First-principles data

Within GW (G0W0 from PBE), rock-salt LiH is found to have a calculated band gap of 4.8 eV.
Within HSE06@PBE, ordered Sn₀.₇₅Ge₀.₂₅O₂ in Pmmm (-1.5% (001) biaxial strain) is found to have a calculated band gap of 2.9 eV.